amorphous InGaZn$_{4}$O$_{7}$ capped with amorphous Al$_{2}$O$_{3}$, Al atom (bonded to 4 O at 1.73 to 1.81 Å; 3.1 Å from the defect's centre; 0.9 Å into the amorphous InGaZn4O7 from the interface) at an O vacancy with added 2 H (charge +4; 1.6 Å into the amorphous Al2O3 from the interface) in a stack | PBEsol ΔSCF on HSE06 geometries (remark: atoms' shifts narrowly missed their lab check; one small model of the interface; includes a wider rearrangement of the stack; atoms move off their sites; the passivant doesn't stay bonded at the defect; the frozen core made Al's shifts 12% off in test molecules) | Al 2p binding energy shift with respect to the same atom without the defect: 0.91 eV | initial-state component of the Al 2p CLS vs. the same atom in the defect-free cell: 0.91 eV | final-state contribution to the Al 2p core-level shift relative to the same atom without the defect: 0.00 eV
GaAs(110) slab with each top Ga terminated by a single OH and each top As by a single H, Si atom (in C3H9Si; bonded to 3 C, and to O of the surface) of the adsorbed product of the step O-H* + SiMe3(NMe2) → O-SiMe3* + HNMe2, θ = 0.74 nm⁻² | HSE06 ΔSCF on r2SCAN+rVV10 geometries (remark: its lab check passed, but had no case like this; the surface is metastable, as it has a lower form; the product may have lower forms) | Si 2p3/2 binding energy (referenced to the vacuum level of the adsorbate-free surface, calibrated to one measured line): 105.12 eV
a-InGaZnO$_{4}$ obtained at a quenching rate of 270 K ps⁻¹, O atom (bonded to 4 Zn; 3.15 Å from the defect) at interstitial H (charge -1; as H on metal; nearest metals Zn at 1.7 Å, In at 1.9 Å, Ga at 2.9 Å, In at 3.1 Å and Ga at 3.5 Å) | LAK on r2SCAN geometries (remark: such values missed their lab check; a learned potential made the glass; usually not the lowest form at this charge; includes a lasting rearrangement of the glass) | ¹⁷O quadrupolar coupling constant C_Q: -1.58 MHz
interstitial O$_{2}$ molecule in amorphous In-Ga-Zn oxide (In:Ga:Zn = 1:2:1), at a void-edge site hosting molecular O$_{2}$ (S = 1) at q = 0, neither O coordinated to a metal, E$_{F}$ = E$_{C}$, O$_{2}$ gas reference | DD-PBE0 (remark: a learned potential made the glass; not checked against measurements, and a related check on crystals missed; without dispersion; one site in one model; includes a lasting rearrangement of the glass) | formation energy of the defect in the -2 charge state: -1.78 eV
Cu (111), bare, reaction tBuCOOH → O2CtBu* + H* (by O-H scission; tBuCOOH = pivalic acid), supercell area 0.88 nm², p$_{gas}$ = 10 Pa | transition-state theory on r2SCAN+rVV10 (remark: this method missed its lab check on sticking probabilities) | Arrhenius activation energy of the surface reaction starting from the adsorbed state at 250 °C: 0.46 eV | log10 of the pre-exponential factor for the reaction from the adsorbed state in s⁻¹ at 250 °C: 12.8 | log10 of the surface reaction rate constant relative to the adsorbed state, k in s⁻¹, T = 250 °C: 8.4 | base-10 logarithm of the reverse rate coefficient in s⁻¹ at 250 °C: 3.3 | log10 of the reaction probability at 250 °C: -1.3
aluminium antimonide (AlSb) [F$\bar{4}$3m], 1/2[1$\bar{1}$0](111) slip, shuffle plane, 2% in-plane biaxial tension | PBEsol on r2SCAN geometries (remark: not checked against measurements) | unstable SFE with out-of-plane relaxation only: 868 mJ/m²
ionization of [CrO$_{2}$Cl(OH)] in water to its conjugate base [CrO$_{3}$Cl]⁻ and H⁺ | DLPNO-CCSD(T)/CBS//B3LYP-D4 plus ωB97M-V/SMD solvation with no outer waters and a literature proton hydration energy (remark: the same calculation in ωB97M-V/SMD missed its lab check; the method's mean absolute error on like measurements is 4.4 log units; a large T1 diagnostic) | acid ionization constant (pK_a) at 25 °C: -9.6
h-boron nitride, Pd on the B site | DD-RSH-CAM | q$_{max}$ (stable charge states): 1 e | lowest value of q among the stable charge states: -3 e
surface-bound CH$_{3}$C(CH)NH$_{2}$ on silicon-terminated CoSi$_{2}$(111) | r2SCAN+rVV10//rev-vdW-DF2 (remark: the same calculation in rev-vdW-DF2 missed its lab check) | energy of formation from CH$_{4}$(g), NH$_{3}$(g) and H$_{2}$(g): 2.51 eV
MoOCl$_{4}$(a) → MoCl$_{4}$(a) + O(a) on the Mo(110) surface with a preadsorbed oxygen density of 10.7 atoms/nm², 1.12 nm² surface supercell | rev-vdW-DF2 (remark: this method missed its lab check on clean surfaces' barriers; the layer has a lower arrangement that the search missed; the barrier may be far too high, as the path may not begin at the reactant's lowest pose; the layer rearranges into a higher form than its reference, and a lower one may exist) | E$_{TS}$ − E(gas-phase reactant): -2.11 eV | transition-state destabilization relative to the clean surface, both energies referenced to the gas (positive = less stable): 3.81 eV
InGaZnO4 (R3m) with Lu on 25% of the Zn sites (3.1×10²¹ cm⁻³), crystal with Ga and Zn in separate layers, periodic array of neutral dopants, at the undoped r2SCAN lattice, no spin-orbit coupling | TASK on r2SCAN geometries (remark: not checked against measurements) | Fermi energy E$_{F}$ above the conduction-band minimum (CBM): 1.890 eV
addition reaction MoO$_{2}$I$_{2}$ + CH$_{3}$OH → MoO(CH$_{3}$O)(OH)I$_{2}$ in the gas phase | r2SCAN-D4//ωB97X-D3(BJ) (remark: not checked against measurements) | heat of reaction ΔH at 298 K: -43.0 kJ mol⁻¹